1. Ta at the Ru(0001)/bilayer graphene coincidence interface, one solute per 0.82 nm² of interface, 13:16 surface-cell match, rotation angle 13.9°, graphene under -1% and -1% in-plane strain: RPBE+D4 (remark: not checked against measurements; an idealized interface, with no sites tried inside the graphene; its dispersion energy is unsure; its electronic state is unsure) min E_seg vs. substitutional solute in bulk Ru (E_seg < 0: segregation favored) -0.12 eV
2. Ge solute at the (20-21)[1-210] symmetrical tilt grain boundary in hcp Ru, Γ = 1/0.72 atoms/nm²: DFT-PBEsol (remark: the same calculation in r2SCAN missed its lab check) min E_seg vs. substitutional solute in bulk Ru (E_seg < 0: segregation favored) -0.66 eV